First-principles data

ZnBeGe2N4 (I-4) | HSE06 | calculated Eg^dir 3.86 eV
Cu(OH)Cl (P21/c) | HSE06 | calculated Eg^dir 3.31 eV